Computed values

* LaAuCu4 in F-43m, Cd substituting for Au, 1 in 4: PBEsol substitution energy 0.49 eV
* cubic MnKRbF6(110) surface in F-43m, no. 216, thickness t = 11.8 Å: r2SCAN net magnetic moment 0.33 μB/atom
* monoclinic PtZrSSe3 in Pm, no. 6: sX-LDA calculated band gap 0.45 eV
* rhombohedral Y8As4PSe3 in R-3m, no. 166, neutral antisite selenium on the arsenic sublattice (Se_As) (site 2 of 2), supercell size: 32 atoms, reference: pure elements: LDA (remark: doubtful: it includes the strain energy of another functional's geometry) formation energy -0.46 eV